With r2SCAN, for the best-conducting or the mean polarisation, we obtain for Mg3Se8 [R-3] an energy of the lowest plasmon for the best-conducting or the mean polarisation of 1.15 eV.